Simulation summary

| Formula | Space group | System | Method | Remark | Result |
|---|---|---|---|---|---|
| monoclinic HfO2 | - | (C(O)–Si(Hf)) defect complex, charge +3, spin 1/2, on the O site with 3 Hf at a mean 2.08 Å, about C1 symmetry, nucleus: O with 1 C at 1.33 Å and 2 Hf at 2.11 to 2.32 Å, 1.33 Å from the atom with the most spin | PBEsol on HSE06 geometries | - | a_iso(¹⁷O) -8.99 MHz; b(¹⁷O) in A∥ = a + 2b -21.2 MHz; quadrupolar coupling constant χ of oxygen-17 -6.84 MHz; Voronoi spin population of the atom 0.131 electrons |
| α-quartz SiO2 | P3_221 | Al(Si), charge 0, spin 1/2, about C1 symmetry, nucleus: O with 2 Si at 1.60 to 1.62 Å, 2.57 Å from the atom with the most spin | DFT-HSE06 | HSE06, which gave the structure, may spread the hole too far | a_iso(¹⁷O) -2.70 MHz; b(¹⁷O) in A∥ = a + 2b -13.0 MHz; quadrupolar coupling constant χ of oxygen-17 -5.17 MHz; quadrupole asymmetry parameter 0.59; Voronoi spin population of the atom 0.071 electrons; N_s↑ − N_s↓ in the atom's PAW sphere 0.001 electrons |